{"compound": "cubic ordered LuSb0.75P0.25", "space_group": "#221", "method": "revTPSS", "ΔH_f [eV per atom]": -1.1}
{"compound": "cubic Na3As", "space_group": "#225", "method": "GGA-PBEsol", "wavenumber of the lowest-lying optical phonon at the Brillouin zone centre (negative if imaginary) [cm-1]": 92.28}